According to LAK on r2SCAN geometries, an O atom (bonded to 3 Ga at 1.86 to 2.00 Å) in amorphous Ga$_2$O$_3$ (defect-free, quenched sample 1) (remark: such values missed their lab check; a learned potential made the glass) has a ¹⁷O QCC (C_Q) of 6.03 MHz. According to DFT (r2SCAN), an O atom (bonded to 2 In and 1 Ga; 3.48 Å from the defect) at an O vacancy (charge 0; the missing O was bonded to 4 In; nearest metals In at 1.9 Å, In at 2.1 Å, In at 2.3 Å, In at 3.0 Å and Ga at 3.2 Å) in In-Ga-O in the amorphous phase (In:Ga at. ratio 3:1) (remark: such values missed their lab check; a learned potential made the glass; it may ionize in a larger cell) has a ¹⁷O QCC (C_Q) of -4.05 MHz and an electric field gradient asymmetry parameter of 0.53. According to DFT (r2SCAN), an O atom (bonded to 3 Ga; 2.81 Å from the defect) at an O vacancy holding one H (charge -1; as H on metal; the missing O was bonded to 1 In and 2 Ga; nearest metals Ga at 1.8 Å, Ga at 2.0 Å, Ga at 2.8 Å, In at 3.0 Å and Zn at 3.3 Å) in amorphous multicomponent oxide with In, Ga and Zn cations in a mole ratio of 1:3:2 (remark: such values missed their lab check; a learned potential made the glass; metals trap two of the electrons, and in HSE06 such forms are almost never as stable as charge +1; includes a lasting rearrangement of the glass) has a ¹⁷O QCC (C_Q) of 5.05 MHz and an electric field gradient asymmetry parameter of 0.27. At the LAK on r2SCAN geometries level, an O atom (bonded to 1 In, 1 Ga and 2 Zn; 3.20 Å from the defect) at an O vacancy holding two H (charge 0; as two H on metals; the missing O was bonded to 3 In and 1 Ga; nearest metals Ga at 1.7 Å, In at 2.1 Å, In at 2.3 Å, In at 2.6 Å and Zn at 3.4 Å) in amorphous InGaZnO$_4$ (remark: such values missed their lab check; a learned potential made the glass) shows a ¹⁷O QCC (C_Q) of -2.80 MHz. According to DFT (r2SCAN), an O atom (bonded to 4 In; 2.86 Å from the defect) at interstitial H (charge +1; as a hydroxyl; nearest metals In at 2.6 Å, In at 2.6 Å, In at 2.7 Å, In at 2.8 Å and Zn at 3.5 Å) in amorphous multicomponent oxide with In, Ga and Zn cations in a mole ratio of 5:1:6 (remark: such values missed their lab check; a learned potential made the glass; includes a lasting rearrangement of the glass) has a ¹⁷O QCC (C_Q) of 4.13 MHz and an electric field gradient asymmetry parameter of 0.63. According to LAK on r2SCAN geometries, an O atom (bonded to 2 In and 2 Ga; 2.94 Å from the defect) at an O vacancy holding one H (charge -1; as H on metal; the missing O was bonded to 3 Ga; nearest metals Ga at 1.9 Å, Ga at 2.0 Å, Ga at 2.6 Å, Ga at 3.2 Å and Ga at 3.4 Å) in In-Ga-O in the amorphous phase (In:Ga at. ratio 1:5) (remark: such values missed their lab check; a learned potential made the glass; metals trap two of the electrons, and in HSE06 such forms are almost never as stable as charge +1; the sign means little, as η is near 1) has a ¹⁷O QCC (C_Q) of -1.80 MHz. According to LAK on r2SCAN geometries, an O atom (bonded to 1 In and 3 Zn at 1.97 to 2.14 Å) in amorphous In-Ga-Zn oxide (In:Ga:Zn = 4:1:1) (defect-free, quenched sample 1) (remark: such values missed their lab check; a learned potential made the glass) has a ¹⁷O QCC (C_Q) of 1.83 MHz. According to LAK on r2SCAN geometries, an O atom (bonded to 4 In; 3.70 Å from the defect) at interstitial H (charge -1; as a hydroxyl; nearest metals In at 2.4 Å, In at 2.5 Å, In at 2.6 Å, In at 2.7 Å and In at 2.9 Å) in amorphous multicomponent oxide with In, Ga and Zn cations in a mole ratio of 10:1:1 (remark: such values missed their lab check; a learned potential made the glass; the structure isn't a minimum in HSE06; it may ionize in a larger cell; metals trap two of the electrons, and in HSE06 such forms are almost never as stable as charge +1; includes a lasting rearrangement of the glass) has a ¹⁷O QCC (C_Q) of 2.25 MHz.